Calculated properties

compound & symmetry & method & magnetic moment [μB/atom] \\
\hline
monoclinic LiSr$_{2}$ReO$_{6}$ & P2$_{1}$/c, no. 14 & r2SCAN & 0.00 \\